According to DFT (r2SCAN), hexagonal LaRhZn (No. 189) has a ⟨q_Bader⟩(La) of 1.36 e, a ⟨q_Bader⟩(Rh) of -1.27 e and a ⟨q_Bader⟩(Zn) of -0.09 e. According to r2SCAN shifted to the HSE06 gap, K2SrTiO4 (Pmn21) has an absorption threshold for vertical transitions at α = 1 μm⁻¹ of 5.77 eV, a computed energy difference ΔE (absorption onset minus band gap) of 0.89 eV, an absorption threshold for vertical transitions at α = 10 μm⁻¹ of 6.38 eV, a linear absorption coefficient (direct transitions, 589 nm) of 0.00 per μm and a photovoltaic efficiency limit of a 0.5 μm film from direct optical transitions of 0.0 %. At the DFT (r2SCAN) level, tetragonal Hf2TiAlC (No. 123) shows a bandgap calculated with spin–orbit coupling (SOC) of 0.00 eV. According to DFT (r2SCAN), tetragonal Y3Co2Pt (No. 123) has a lightness (L*) of 76, an a* of 1, a CIELAB yellow-blue coordinate b* of 3 and a C* (CIELAB color) of 3. According to DFT (r2SCAN), rhombohedral La2(SO4)3 (No. 167) has a formation energy per atom of -2.30 eV per atom. In experiments on La2(SO4)3 (C2/c), the formation enthalpy is -942 kcal/mol (298 K, recommended value). At the r2SCAN+U shifted to the HSE06 gap level, orthorhombic Ce2NCl3 (No. 72) shows an absorption threshold for vertical transitions at α = 1 μm⁻¹ of 3.84 eV, a computed energy difference ΔE (absorption onset minus band gap) of 0.00 eV, an absorption threshold for vertical transitions at α = 10 μm⁻¹ of 5.57 eV, a linear absorption coefficient (direct transitions, 589 nm) of 0.00 per μm and a photovoltaic efficiency limit of a 0.5 μm film from direct optical transitions of 0.1 %. At the DFT (r2SCAN) level, monoclinic La4Co2Zn3 (No. 10) shows a net spin moment of 0.00 μB/atom. At the DFT (r2SCAN) level, orthorhombic Ca3ZnAl (No. 63) shows a width of the energy range where the principal components of Re ε differ in sign of 0.00 eV and a mean interband ε″ (800–2500 nm) of 28. At the DFT (r2SCAN) level, cubic Mg6Ga2N (No. 225) shows a ⟨q_Bader⟩(Mg) of 1.47 e, a ⟨q_Bader⟩(Ga) of -3.11 e and a ⟨q_Bader⟩(N) of -2.59 e. At the DFT (r2SCAN) level, LaNi4Ge2 (I4/mcm) shows a formation energy per atom of -0.46 eV per atom. According to r2SCAN+U, monoclinic Ca5CuO6 (No. 12) has an electric field gradient Vzz at Cu of 20.3 ×10²¹ V/m², an asymmetry parameter of the electric field gradient at Cu of 0.04, a magnitude of CQ(Cu) of 108 MHz and a Cu NQR frequency ν_NQR (highest line) of 53.9 MHz. According to DFT (r2SCAN), FePtP (P4/nmm) has a density of states at the Fermi energy of 0.41 per eV per atom. According to r2SCAN+rVV10, trigonal AgTa2S4 (No. 156) has an average volume of silver atoms by Bader partitioning of 19.4 Å3, an average volume of tantalum atoms by Bader partitioning of 12.9 Å3 and an average volume of sulfur atoms by Bader partitioning of 21.3 Å3. At the r2SCAN+U level, triclinic MgNi4CoO8 (No. 2) shows a band-gap shift per unit pressure of -13.5 meV/GPa, a computed band-gap deformation potential dE_g/d ln V of 2.07 eV, a computed dE_g^dir/d ln V of 4.11 eV, a logarithmic volume derivative of the magnetic moment of 0.31 and a K of 154 GPa. At the r2SCAN+rVV10 level, Ba2ZnSb (Amm2) shows a Sb 5p orbital occupancy per atom of 4.9 and a band center ε_5p − EF of occupied Sb states of -2.28 eV. According to r2SCAN+U, monoclinic Cu3Ni2RhO6 (No. 12) has an electric field gradient Vzz at Ni of 0.55 ×10²¹ V/m², an asymmetry parameter of the electric field gradient at Ni of 0.14, a magnitude of CQ(Ni) of 2.16 MHz, a Ni NQR frequency ν_NQR (highest line) of 1.08 MHz, an electric field gradient Vzz at Rh of -4.63 ×10²¹ V/m² and an asymmetry parameter of the electric field gradient at Rh of 0.32.